According to DFT (PBEsol), Ba2AuP (Fm-3m, no. 225) has a harmonic average of the effective mass of holes over crystal directions of 0.214 m_0, an isotropic shear modulus μ (Hill approximation) of 24.99 GPa, a Hill-averaged Young's modulus of 62.96 GPa, a C11 of 83.78 GPa and a C12 of 23.67 GPa.

At the SCAN level, Mg2V4CN (P-3m1, no. 164) shows a computed energy band gap of 0.00 eV.